Calculated properties

| compound | symmetry | case | functional | remark | result |
|---|---|---|---|---|---|
| (100)-oriented AlB2P2As surface | I-4m2, No. 119 | 8.6 Å film | SCAN | doubtful: it includes the strain energy of another functional's geometry | surface energy 1.2 J m⁻² |
| VFePt2 | P4/mmm, No. 123 | neutral vanadium antisite on the Fe site, 32-atom cell | LDA | doubtful | density of states N(E) averaged over approximately EF ± 0.4 eV 0.942 states/eV per atom; spin polarisation near the Fermi level -37.47 %; total magnetic moment per cell 7.976 μB; largest local magnetic moment (spin contribution) 2.132 μB |
| Hf3VS8 | P2/m, No. 10 | neutral S monovacancy (v_S) (site 2 of 4), 24-atom cell | HSE12 | - | total magnetic moment per cell 4.004 μB; largest local magnetic moment (spin contribution) 1.814 μB |
| TaWMo4P6 | P1 | neutral Mo vacancy (site 2 of 4), 36-atom cell, from the pure elements | r2SCAN | - | energy of formation 2.1 eV |
| HfTiMoCo | F-43m, No. 216 | - | HSE06 | - | theoretical band gap 0.0 eV |
| Y3Au7Ga4 | P-1, No. 2 | neutral Au monovacancy (V_Au) (next to 6 Au, 2 Ga and 4 Y), 28-atom cell | r2SCAN | doubtful: a label or description may not fit the structure that was computed | density of states N(E) averaged over approximately EF ± 0.4 eV 0.434 states/eV per atom |
| BSiPN4 | R3 | neutral B vacancy, 56-atom cell | r²SCAN+rVV10 | - | total magnetic moment per cell 3 μB; largest local magnetic moment (spin contribution) 0.473 μB |
| GaAlSb2 | I-42d | (110) surface, 17.4 Å film | r2SCAN | - | theoretical band gap 0.9 eV |
| TaWB | P4/mbm, No. 127 | - | r2SCAN | - | unit cell dimension a 5.648 Å; c lattice constant 4.858 Å; volumetric mass density 16.10 g/cm³; ⟨dNN⟩ 2.304 Å; mean separation ⟨d⟩ between tantalum and its 15 closest neighbors 2.835 Å |
| TlHfSe2Cl | P2_1/m, No. 11 | - | PET-MAD-S 1.6 (machine-learned potential) | - | E_form -1.4 eV per atom |
| Sc4CNSe2 | P2/m, No. 10 | neutral Sc monovacancy (V_Sc) (next to 2 C and 1 N), 32-atom cell, from the pure elements | PBEsol | - | energy of formation 4.6 eV |
| Zr3AlS | Cmcm, No. 63 | Zr-site Hf (Hf_Zr) (15-fold site), 1 in 18 | MACE-MPA-0 (machine-learned potential) | doubtful: it relaxed to a cell whose proportions differ from the given one's by over 8% | energy of substitution 0.2 eV |
| Ti2CoCu | Fm-3m | (110) surface, 8.4 Å film | PBEsol | - | workfunction 4.1 eV |
| (100)-oriented Mg5Zn4 surface | I4/mmm, No. 139 | 13.1 Å film | LDA | - | workfunction 3.7 eV |
| Na2MgCoF6 | R3 | - | CAM-B3LYP | - | total magnetic moment per atom 0.3 μ_B/atom |
| Rb2Se2O7 | C2/c, No. 15 | O-site Cl (Cl_O) (site 1 of 4), 1 in 28 | LDA | - | total magnetic moment per cell 1 μB; largest local magnetic moment (spin contribution) 0.158 μB |